Task: estimate the DFT (r2SCAN) result for VAu6Zn [P4/mmm].
Answer: Bader volume averaged over V sites 11.0 Å3, Bader volume averaged over Au sites 18.7 Å3 and Bader volume averaged over Zn sites 11.8 Å3